Crystal  Space group  System  Functional  Result
tetragonal RuYPO  No. 129  -  GGA-PBEsol  lowest optical phonon frequency at Γ (imaginary shown as negative) 59.52 cm^-1; phonon-limited basal-plane resistivity at 300 K 35.26 uOhm cm; phonon-induced electrical resistivity in the c direction at 300 K 1462 uOhm cm; EPC constant λ 0.483; electronic MFP λ_e (T = 300 K) 5.772 nm
monoclinic lead tin oxide PbSnO3  No. 12  -  rVV10  lowest optical phonon frequency at Γ (imaginary shown as negative) 53.91 cm^-1
rhombohedral silver gold selenide Ag3AuSe2  No. 155  uniaxial [11-20] strain of -2%  PET-MAD-S 1.6 (machine-learned potential)  lowest optical phonon frequency at Γ (imaginary shown as negative) 49.86 cm^-1
hexagonal titanium selenide TiSe  No. 194  under uniaxial strain of +1% in the [0001] direction, other dimensions fixed  LDA  lowest optical phonon frequency at Γ (imaginary shown as negative) 173.7 cm^-1
tetragonal barium magnesium lead silicide BaMg4Pb2Si  No. 123  -  HSE  lowest optical phonon frequency at Γ (imaginary shown as negative) 35.44 cm^-1
rhombohedral FeTlB2O6  No. 148  using the InFeB2O6 cell parameters  HSE  lowest optical phonon frequency at Γ (imaginary shown as negative) 145.2 cm^-1
orthorhombic In4Ga2N3As3  No. 25  -  PET-OMAD-S (machine-learned potential)  lowest optical phonon frequency at Γ (imaginary shown as negative) 39.88 cm^-1
tetragonal lithium barium titanium oxide Li2BaTiO4  No. 121  uniaxial [001] strain of -0.75%  GGA-PBEsol  lowest optical phonon frequency at Γ (imaginary shown as negative) 143.7 cm^-1; mean electronic dielectric constant ε_∞ 3.796; zero-frequency electronic refractive index (directional average) 1.948; extraordinary minus ordinary refractive index 0.038
orthorhombic indium gallium oxide InGaO3  No. 54  using the BiGaO3 cell parameters  GGA-PBEsol  lowest optical phonon frequency at Γ (imaginary shown as negative) -88.87 cm^-1
Ti2Pt2Ag2InAl  P-4m2  -  GGA-PBEsol  lowest optical phonon frequency at Γ (imaginary shown as negative) 55.60 cm^-1
orthorhombic Zr-Co-Ag compound Zr2Co2Ag  No. 71  under biaxial strain of -0.75% in the (001) plane  GGA-PBEsol  lowest optical phonon frequency at Γ (imaginary shown as negative) 110.1 cm^-1
monoclinic magnesium tin zinc telluride MgSnZn2Te4  No. 12  -  GGA-PBEsol  lowest optical phonon frequency at Γ (imaginary shown as negative) 53.94 cm^-1